Q: What does PBEsol give for monoclinic Pb2Se3 (C2/c, no. 15)?
A: The Se-site bond length averaged over the 6 nearest neighbours is 3.109 Å.

Task: estimate the r²SCAN result for monoclinic Ag2SnSbSe4 (P2/m, no. 10).
Answer: Se-site bond length averaged over the 6 nearest neighbours 2.861 Å

Task: estimate the PBEsol result for monoclinic Y4SeTe5 (C2/m, no. 12).
Answer: Se-site bond length averaged over the 6 nearest neighbours 2.994 Å

Q: What does r²SCAN give for monoclinic Ag5SbSe4 (C2/m, no. 12)?
A: The Se-site bond length averaged over the 6 nearest neighbours is 2.814 Å.

Task: estimate the r²SCAN result for monoclinic Sc4ZrSe (C2/c, no. 15).
Answer: Se-site bond length averaged over the 6 nearest neighbours 2.633 Å

Q: What does HSE06 give for Mg4ZnCdSe6 (C2)?
A: The Se-site bond length averaged over the 6 nearest neighbours is 2.741 Å.

Q: What does PBEsol give for monoclinic Na2ScSbSe4 (P2/m, no. 10)?
A: The Se-site bond length averaged over the 6 nearest neighbours is 2.890 Å.